Simulation summary

Ga4NP2Sb (space group R3m), on the lattice of Ga4NP2As by HSE06 → DOS within ~0.2 eV of EF 0.071 states/eV per atom
orthorhombic Al2PtIr (space group Pmmm) by r2SCAN → lattice constant a 2.921 Å, b lattice parameter 3.326 Å, lattice parameter c 5.735 Å, mass density 13.15 g/cc, average nearest-neighbor distance 2.626 Å
orthorhombic NbAsS (space group Immm), uniaxially strained by -3% along [001] by r2SCAN → V/N 17.5 Å3/atom
hexagonal Sc3Si (space group P6_3/mmc) by LDA (remark: doubtful: it includes the strain energy of another functional's geometry) → E_f -0.45 eV per atom
orthorhombic ordered Ga0.5Al0.5As0.5Sb0.5 (space group Pmc2_1), +0.5% (100) biaxial strain by HSE06 → calculated band gap Eg 0.84 eV
trigonal ordered Mg0.5Zn0.5S0.75Se0.25 (space group P3m1), uniaxially strained by +1% along [11-20] by r2SCAN → static dielectric constant κ 7.8
monoclinic Cd3BeTe4 (space group Cm) by r²SCAN-L → V/N 31.9 Å3/atom
rhombohedral Cu2CaSi (space group R-3m) by BEEF-vdW → DOS within ~0.2 eV of EF 0.336 states/eV per atom, mean magnitude of the group velocity on the Fermi surface 6.780 10⁵ m/s
monoclinic GaRbCs2F6 (space group C2/m) by PBEsol → avg. distance from Rb to its 6 NNs 2.653 Å, avg. distance from Cs to its 6 NNs 3.223 Å
KTl2InBr4 (space group P2/m) by LDA (remark: doubtful: it includes the strain energy of another functional's geometry) → E_f -1.22 eV per atom
Ti5MoCo4 (space group P4/mmm), -1.5% biaxial strain in the (110) plane by r²SCAN+rVV10 → V/N 13.1 Å3/atom
tetragonal Y2GeS (space group I-42d) by PET-MAD-S 1.6 (machine-learned potential) (remark: without LO-TO splitting) → ω_max(Γ) 255 cm^-1
trigonal TlSbTeO6 (space group P312), +2% (0001) biaxial strain by MACE-MPA-0 (machine-learned potential) → V/N 17.7 Å3/atom
tetragonal KNa2PS4 (space group I-42m) by LDA → E_f -1.04 eV per atom
rhombohedral GeSbTe3 (space group R3m), uniaxially strained by -2.4% along [1-100] by LDA → lowest optical phonon frequency at Γ (imaginary shown as negative) 47.05 cm^-1
rhombohedral ordered LiMg0.5Hg0.5F3 (space group R3) by QSGW → calculated direct band gap 8.368 eV